## orthorhombic intermetallic TaWCo₆ [Pmm2], biaxially strained by +1% in the (001) plane
DFT-PBEsol results
longest distance from W to its first shell of neighbours: 2.571 Å
strain normal to the (001) plane: -0.819 %

## orthorhombic TaW₃Mo₄Ru₄Pt₄ [Immm]
DFT (r2SCAN) results
longest distance from W to its first shell of neighbours: 2.774 Å

## β-tungsten monoboride, biaxially strained by +2.4% in the (001) plane
DFT (r2SCAN) results
longest distance from W to its first shell of neighbours: 2.558 Å
strain normal to the (001) plane: -2.054 %

## CrWN2 [Pmm2], -1.6% biaxial strain in the (001) plane
DFT (r2SCAN) results
longest distance from W to its first shell of neighbours: 2.120 Å
strain normal to the (001) plane: 1.015 %